DFT results

CCSD(T)//ωB97X-D3(BJ) predicts that the gas-phase dissociative ionization e⁻ + ZnFI → ZnI⁺ + F + 2 e⁻ (remark: not checked against measurements) has a 0 K thermochemical threshold energy of 13.45 eV. PBEsol ΔSCF on r2SCAN+rVV10 geometries gives a surface Ru atom (bonded to 9 Ru, and to Ga of the adsorbate; level with the adsorbate-free surface's top heavy atom; one of 3 alike) beside reacted GaEt3 (split into C2H5Ga (on Ru) and 2 × C2H5 (on Ru)) on bare Ru(0001) (coverage 0.99 per nm²) (remark: its lab check passed, but had no case like this; other products may be lower) a Ru 3d5/2 binding energy (referenced to the Fermi level, calibrated to one measured line) of 279.62 eV and an EB(Ru 3d5/2) − EB(substrate Ru 3d5/2) of -0.38 eV. r2SCAN on r2SCAN+rVV10 geometries predicts that reacted GaMe3 (split into CH3Ga (on O) and 2 × CH3 (on Al)) on bare α-Al2O3(0001) (coverage 0.73 per nm²) (remark: other products may be lower) has a ΔE_vac relative to the adsorbate-free surface of 0.48 eV. LAK predicts that LiAg2Al (Fm-3m) (remark: not checked against measurements) has a ρλ at constant λ of 8.74 ×10⁻¹⁶ Ω m². DD-PBE0 gives substitutional N on the O site in amorphous Ga-Zn-O (Ga:Zn = 2:1) (O site, d(O–Ga) = 1.82, 1.84 Å and d(O–Zn) = 1.95 Å in the pristine structure, EF = E_CBM, chemical potentials from ½N₂ and ½O₂) (remark: a learned potential made the glass; not checked against measurements, and a related check on crystals missed; one site in one model) an E^f (q = +1) of 6.77 eV and an E^f (q = -1) of 3.05 eV. PBEsol gives t-ZrO₂:Sr (P42/nmc) with 3.12% Sr on the cation sublattice and 1.56% charge-compensating V_O on the O sublattice (on a (111) polar-phase template at +1% epitaxial strain, in its own energetically favored orientation, one Zr₃₁SrO₆₃ quasirandom configuration) (remark: not checked against measurements; the tetragonal cell is distorted, and is tetragonal only on average) a direction-averaged optical permittivity of 5.44. LAK on r2SCAN geometries predicts that an In atom (neighbours O at 2.03, 2.03, 2.10 and 2.13 Å; nearest metal Ga at 3.12 Å; 5.31 Å from the defect) at an O vacancy (charge +1; the missing O was bonded to 2 In and 1 Ga; nearest metals Ga at 2.0 Å, In at 2.3 Å, In at 2.4 Å, Ga at 2.9 Å and In at 3.5 Å) in a-In-Ga-O (cation ratio In:Ga = 3:1) (remark: a learned potential made the glass; it may ionize in a larger cell; this form is never the stable one in HSE06) has an atomic s spin population ρs in the PAW sphere of 0.006 electrons, a p contribution to the atom's net spin in its projector augmented-wave (PAW) sphere of 0.001 electrons and a net spin of d character in the atom's projector augmented-wave sphere of 0.001 electrons. r2SCAN+rVV10 on rescaled PBEsol geometries predicts that atomic sulfur adsorbed on the (111) surface of cubic nickel (Fm3̄m) (unreconstructed, with the A step (close-packed, with a square microfacet), on the vicinal (557) surface with terraces 12.0 Å wide, one S per 7.3 Å of step, with S at the step, bonded to 2 Ni of the step's foot, 2 Ni of the step's edge and 1 Ni of the terrace) (remark: not checked against measurements; a single point with large forces left, so relaxing it would change the energy) has an E − E(most stable terrace site) of -0.61 eV. scalar-relativistic Hartree-Fock predicts that the Kr–Te pair (neutral atoms, isolated) (b = 0 trajectory on the lowest electronic state found, as a function of relative translational energy) (remark: not checked against measurements) has a r_min at 1 eV of 2.838 angstrom, a r_min at 3 eV of 2.341 angstrom, a r_min at 10 eV of 1.885 angstrom, a r_min at 30 eV of 1.569 angstrom, a r_min at 100 eV of 1.233 angstrom and a r_min at 300 eV of 0.946 angstrom. r2SCAN+rVV10 gives a free-standing (111) film of 5 cation layers cut from polar orthorhombic (Pca21) ZrO2 (polar axis c, with 2 H2O taken up on each face and 1 × (H⁺ taken off on the positive face and H⁺ added on the negative face) per 46 Å² cell) (remark: not checked against measurements) a mean cation Bader charge QB in cation layer 1 from the positively polarised surface of 2.67 e, a mean cation Bader charge QB in cation layer 2 from the positively polarised surface of 2.68 e, a mean cation Bader charge QB in cation layer 3 from the positively polarised surface of 2.68 e, a mean cation Bader charge QB in cation layer 4 from the positively polarised surface of 2.68 e and a mean cation Bader charge QB in cation layer 5 from the positively polarised surface of 2.67 e. HSE06 predicts that In_Hf in monoclinic hafnia (P2₁/c) (charge +1, spin 1, about C1 symmetry, nucleus: O with 3 Hf at 2.10 to 2.15 Å and 1 O at 2.32 Å, 5.04 Å from the atom with the most spin) (remark: a lower, rearranged state exists) has a l = 1 component of the spin population in the atom's PAW sphere of 0.283 electrons. LDA gives Zn and Ta co-doped wurtzite GaN (8.33% and 4.17% of cation sites, respectively) (cell relaxed to zero stress, single Ga₄₂Zn₄Ta₂N₄₈ SQS, all units switched together via the layered hexagonal phase) (remark: not checked against measurements) a ferroelectric switching energy barrier of 409.9 meV per formula unit, a reaction energy of polarization switching, E_final − E_initial, without dopant rearrangement of 2.1 meV per formula unit and a ferroelectric polarization Ps along c, half of the total reversal 2P_s of 134.7 μC/cm2. r2SCAN-D4//ωB97X-D3(BJ) predicts that the gas-phase reaction e + CCl₂I₂ → CClI₂ + Cl⁺ + 2e has a 0 K thermochemical threshold energy of 15.66 eV. ωB97M-V//ωB97X-D3(BJ) gives the gas-phase ion-pair formation e⁻ + In(allyl)Me → InMe⁺ + allyl⁻ + e⁻ (remark: not checked against measurements) a 0 K thermochemical threshold energy of 7.44 eV. PBEsol on HSE06 geometries gives B on Si's site next to interstitial O in 4H-SiC (P63mc) (4H polytype, charge 0, spin 1/2, on the hexagonal site of Si, about C1 symmetry) a spin population summed over all B atoms of 0.02 electrons, a spin population summed over all C atoms of 0.81 electrons, a spin population summed over all O atoms of 0.08 electrons and a spin population summed over all Si atoms of 0.09 electrons. ωB97M-V//ωB97X-D3(BJ) predicts that gaseous ScCl3 (name: scandium trichloride) has a positive-ion energy change on relaxing from the neutral's geometry of -0.74 eV and a negative-ion energy change on relaxing from the neutral's geometry of -0.28 eV. HSE06 on r2SCAN geometries gives an H atom (of a hydroxyl; nearest O at 1.007 and 1.58 Å; its O has Ga at 1.87 Å (which has 4 O), Ga at 1.94 Å (6 O)) at interstitial H (charge +1; as a hydroxyl; nearest metals Ga at 2.3 Å, In at 2.4 Å, Ga at 2.5 Å, Ga at 2.8 Å and In at 3.0 Å) in amorphous 2:1:1 indium-gallium-zinc oxide (remark: such values missed their lab check, which had only other elements; a learned potential made the glass) a ²H quadrupole coupling constant C_Q of 0.172 MHz and a ηQ of 0.13. RPBE + transition-state theory with r2SCAN vibrations gives V_NiV_Si in orthorhombic nickel monosilicide (Pnma) (remark: the same calculation in r2SCAN missed its lab check on diffusion in compounds; a lower path may exist) a log₁₀ of the defect's own diffusivity parallel to c (cm²/s, not multiplied by defect concentration) at 300 °C of -9.5. ωB97M-V//ωB97X-D3(BJ) predicts that the gas-phase dissociation Rh(OMe) → Rh + OCH3 (remark: not checked against measurements; a ground state's spin is unsure; an atom's spin-orbit lowering may be too small) has a bond dissociation energy D_0 of 2.67 eV. CCSD(T)//ωB97X-D3(BJ) gives gaseous Ta(NH2)2 (name: diamidotantalum) (remark: not checked against measurements) a vertical IE of 6.65 eV, an adiabatic electron affinity of 0.33 eV and an anion VDE of 0.43 eV. ωB97M-V//ωB97X-D3(BJ) predicts that the gas-phase dissociation Sn(nBu)Cl2⁺ → Sn(nBu)Cl⁺ + Cl (remark: not checked against measurements) has a ΔE_diss(0 K) of 3.23 eV. ωB97X-D3(BJ) predicts that gaseous Co(OH)⁻ (quartet, anion of: hydroxocobalt) has a Co Hirshfeld charge of -0.57 e, a Hirshfeld charge on the hydroxyl group of -0.43 e, a Hirshfeld spin density on Co of 2.89 and a Hirshfeld Nα − Nβ for the hydroxo ligand of 0.11. DD-r2SCAN + one-dimensional multiphonon theory with HSE06 coupling predicts that Zn_Ga-V_O in monoclinic IGZO (P2/m) (ordered cation arrangement, O site bonded to 2 Ga and 2 Zn at 1.99 Å on average, net magnetization 1 μB (q = 0), 0 μB (q = -1)) (remark: one charge is never the lowest (negative U); such values missed their lab check badly, and real capture can be far faster) has a direct nonradiative multiphonon electron capture cross section at T = 300 K, initial charge state 0 of 3.6e-14 cm². harmonic transition-state theory on rev-vdW-DF2 gives the reaction Rh(CH3CH(CH2)CH3)(CO)2* → Rh(CH3C(CH2)CH3)(CO)2* + H* on Al/Rh-terminated RhAl(110) (remark: this method missed its lab check on barriers; the barrier may be too low, as DFT didn't follow the whole path) a log10 of the forward rate constant in s⁻¹ at 200 °C of 11.0, a log10 of the forward rate constant in s⁻¹ at 300 °C of 11.4, a log10 of the forward rate constant in s⁻¹ at 400 °C of 11.7 and a log10 kb (s⁻¹ per site, unit coverages) at 300 °C of 2.9.